First-principles data

[transition-state theory on HSE06-D3(BJ)//r2SCAN+rVV10] a-SiO₂ (4.1 OH/nm²), etch step (*O)2SiF2 + PF5(g) → (*O)SiF3 + *OPF4 (PF5 breaking the Si-O back bond; once the site has reacted with 1 HF), fourfold-coordinated Si, initially 1.57/1.58 Å from its F neighbors and 1.59/1.61 Å from its O neighbors, 1.59 Å bond dissociates, 1.45 nm² simulation cell (remark: r2SCAN+rVV10 missed its lab check on barriers; one patch of a glass that a learned potential made; one site of one small amorphous model; the surface is metastable, as it has a lower form): log₁₀ of the barrier-crossing rate (s⁻¹ per free site) from the gas phase at 25 °C and 1 Torr = -16.5, log₁₀ of the barrier-crossing rate (s⁻¹ per free site) from the gas phase at 250 °C and 1 Torr = -9.5, log₁₀ of the barrier-crossing rate (s⁻¹ per free site) from the gas phase at 600 °C and 1 Torr = -5.6, log10 of the forward rate constant (s⁻¹) at 25 °C, starting from the adsorbed reactant = -13.3, log10 of the forward rate constant (s⁻¹) at 250 °C, starting from the adsorbed reactant = -3.0, log10 of the forward rate constant (s⁻¹) at 600 °C, starting from the adsorbed reactant = 2.5
[transition-state theory on rev-vdW-DF2//r2SCAN+rVV10] hydrogen-passivated (2×1) reconstruction of the silicon (001) surface, outside the reaction site, reaction Ge2H6(g) → GeH3* + GeH3* (dissociative adsorption) at neighbouring atoms of two dimers in one row (bare Si and bare Si), 2.36 nm² slab cell (remark: r2SCAN+rVV10 missed its lab check on barriers; a lower path may exist): log10 r (r in s⁻¹ per free site), from the gas phase at 1 Torr and 400 °C = 1.8, log10 r (r in s⁻¹ per free site), from the gas phase at 1 Torr and 600 °C = 1.8, log10 r (r in s⁻¹ per free site), from the gas phase at 1 Torr and 800 °C = 1.8, log10 r (r in s⁻¹ per free site), from the gas phase at 1 Torr and 1000 °C = 1.8, base-10 logarithm of the rate constant (s⁻¹) at 400 °C, with the adsorbed state as the initial state = 9.5, base-10 logarithm of the rate constant (s⁻¹) at 600 °C, with the adsorbed state as the initial state = 10.0